{"compound": "clean (2 × 1) Si(001) surface", "system": "band of the Sb-H stretch of SbH2 bonded to Si (the higher in wavenumber of 2 such; one mode per cell) at the reacting site after the step SbH3(g) → SbH2* + H* (at the two atoms of one dimer (bare Si and bare Si)), in-plane cell area of 2.4 nm²", "method": "rev-vdW-DF2", "remark": "not checked against measurements; the product may have lower forms", "integrated IR absorption intensity per cell, polarised along the surface normal [km/mol]": 4.3}
{"compound": "α-cristobalite SiO2(101) with 4.9 single silanols per nm²", "system": "band of the bend of OH bonded to Si (the lower in wavenumber of 2 such; one mode per cell) at the reacting site before the step O-H* + Si(nPr)(OMe)3 → O-Si(nPr)(OMe)2* + MeOH, 1.6 nm² cell", "method": "r2SCAN+rVV10", "remark": "not checked against measurements", "integrated IR absorption intensity per cell, polarised along the surface normal [km/mol]": 11}
{"compound": "clean Si0.5Ge0.5(001)-2×1", "system": "band of the symmetric Si-H stretch of SiH3 bonded to Si (one mode per cell) at the reacting site after the step SiH4(g) → SiH3* + H* (at the two atoms of one dimer (bare Si and bare Si)), in-plane cell area of 2.5 nm²", "method": "r2SCAN+rVV10", "remark": "not checked against measurements; this method's intensities are noisy on Si and Ge, and weak ones by twofold or more; the product may have lower forms", "integrated IR absorption intensity per cell, polarised along the surface normal [km/mol]": 9.3}
{"compound": "H-passivated Ge(100)-2×1 surface made up of H–Ge–Ge–H dimers", "system": "band of the antisymmetric deformation of CH3 bonded to Si (6 modes per cell) at the reacting site after the step Ge-H* + SiMe3(NMe2) → Ge-SiMe3* + HNMe2, in-plane cell area of 1.3 nm²", "method": "rev-vdW-DF2", "remark": "not checked against measurements; the product may have lower forms", "integrated IR absorption intensity per cell, polarised along the surface normal [km/mol]": 6.3}
{"compound": "ZrO2(-111) (monoclinic, hydroxylated, terminal OH 2.3/nm², bridging OH 2.3/nm², H2O 2.3/nm²)", "system": "band of the free O-H stretch of hydrogen-bonded OH2 bonded to Zr (3 modes per cell), in-plane cell area of 1.3 nm²", "method": "r2SCAN+rVV10", "remark": "not checked against measurements", "integrated IR absorption intensity per cell, polarised along the surface normal [km/mol]": 0.6}
{"compound": "hydroxylated monoclinic HfO2(-111) slab carrying 2.3 bridging and 2.3 terminal OH groups per square nanometer", "system": "band of the bend of OH bonded to Hf (one mode per cell) at the reacting site before the step O-H* + WF6 → O-WF5* + HF, in-plane cell area of 1.3 nm²", "method": "rev-vdW-DF2", "remark": "not checked against measurements", "integrated IR absorption intensity per cell, polarised along the surface normal [km/mol]": 21}
{"compound": "hydroxyl-terminated α-Al2O3(0001) (15.3 μ-OH/nm²)", "system": "band of the symmetric C-H stretch of CH3 bonded to O (one mode per cell) at the reacting site after the step O-H* + Hf(MeCp)2Me(OMe) → O-Hf(MeCp)2(OMe)* + CH4, in-plane cell area of 1.4 nm²", "method": "rev-vdW-DF2", "remark": "not checked against measurements; the product may have lower forms", "integrated IR absorption intensity per cell, polarised along the surface normal [km/mol]": 0.1}
{"compound": "NH2/NH-terminated β-Si3N4(0001) (6.0 NH2 nm⁻², 6.0 NH nm⁻²)", "system": "band of the umbrella of CH3 bonded to C (2 modes per cell) at the reacting site after the step N-H* + Hf(MeCp)2Me(OMe) → N-Hf(MeCp)2(OMe)* + CH4, in-plane cell area of 1.5 nm²", "method": "rev-vdW-DF2", "remark": "not checked against measurements; the product may have lower forms", "integrated IR absorption intensity per cell, polarised along the surface normal [km/mol]": 1.4}
{"compound": "clean Si0.25Ge0.75(001)-2×1", "system": "band of the Si-H stretch of SiH3 bonded to Si (the lower in wavenumber of 2 such; one mode per cell) at the reacting site after the step Si2H6(g) → Si2H5* + H* (at the two atoms of one dimer (bare Si and bare Si)), in-plane cell area of 2.5 nm²", "method": "rev-vdW-DF2", "remark": "not checked against measurements; the product may have lower forms", "integrated IR absorption intensity per cell, polarised along the surface normal [km/mol]": 41}
{"compound": "GaN(10-10) fully covered with Ga–NH2 and N–H groups (one adsorbate per top-layer Ga or N)", "system": "band of the antisymmetric N-H stretch of weakly hydrogen-bonded NH2 bonded to Ga (6 modes per cell), in-plane cell area of 1.0 nm²", "method": "rev-vdW-DF2", "remark": "not checked against measurements", "integrated IR absorption intensity per cell, polarised along the surface normal [km/mol]": 0.2}
{"compound": "uncovered (0001) face of ruthenium", "system": "band of the in-plane vibration of H bonded to three Ru (the higher in wavenumber of 2 such; one mode per cell) at the reacting site after the step aniline → NHPh* + H* (aniline dissociates at a bond to H), in-plane cell area of 1.0 nm²", "method": "rev-vdW-DF2", "remark": "not checked against measurements; the product may have lower forms", "integrated IR absorption intensity per cell, polarised along the surface normal [km/mol]": 0.8}
{"compound": "hydroxylated wurtzite ZnO(0001) (5.6 bridging OH/nm²)", "system": "band of the Mo-O stretch of O bonded to Mo (one mode per cell) at the reacting site after the step O-H* + MoO2Cl2 → O-MoO2Cl* + HCl, in-plane cell area of 1.1 nm²", "method": "DFT (PBEsol)", "remark": "not checked against measurements; the slab has an unscreened polarization field; the product may have lower forms; rough, from few k-points", "integrated IR absorption intensity per cell, summed over both in-plane polarisations [km/mol]": 0.2}
{"compound": "bare AlN(10-10)", "system": "band of the antisymmetric deformation of CH3 bonded to Si (mixed with the antisymmetric deformation of CH3 bonded to Al and Si; 4 modes per cell) at the reacting site after the step SiMe3(NMe2) → SiMe3* + NMe2*, in-plane cell area of 0.9 nm²", "method": "r2SCAN+rVV10", "remark": "not checked against measurements; the product may have lower forms", "integrated IR absorption intensity per cell, polarised along the surface normal [km/mol]": 2.2}